According to r2SCAN + SOC, Rb$_{3}$SnBr$_{6}$ [R$\bar{3}$] has a valence-band spin splitting of 0.00 meV, a spin-splitting parameter α of the valence band of 0.00 eV Å, a conduction-band spin splitting of 0.00 meV and a spin-splitting strength α in the conduction band of 0.00 eV Å.